Formula & System & Method & Remark & Transition level above valence band of 4H-SiC (+4/+3) [eV] \\
\hline
Si vacancy with added 4 H near the interface of SiO2 on the polar faces of 4H-SiC & 0.7 Å deep in 4H-SiC, interface 1, Si-face (0001) 4H-SiC/SiO2 & DFT-HSE06 & one site in one model; a metastable level; the defect moves or rebonds away from this site; includes a wider rearrangement of the stack; its depth differs with its charge; this method missed its lab check & 0.03 \\